Computed values

Formula & Space group & Method & Result \\
\hline
Ga2 Hf1 Ir4 Ti1 & #65 & DFT-r2SCAN & average distance d$_{avg}$ from Hf to the 12 nearest atoms 2.796 Å \\
Hf1 Pt16 Zr1 & #12 & DFT-PBEsol & average distance d$_{avg}$ from Hf to the 12 nearest atoms 2.779 Å; average distance d$_{avg}$ from Zr to the 12 nearest atoms 2.783 Å \\
Hf1 Nb2 Pd15 Si3 & #65 & DFT-r2SCAN & average distance d$_{avg}$ from Hf to the 12 nearest atoms 2.817 Å \\
Hf3 In2 Mg2 Zr1 & #69 & DFT-r2SCAN & average distance d$_{avg}$ from Hf to the 12 nearest atoms 3.116 Å \\
Hf3 Ti1 Zn1 & #63 & DFT-r2SCAN & average distance d$_{avg}$ from Hf to the 12 nearest atoms 3.046 Å \\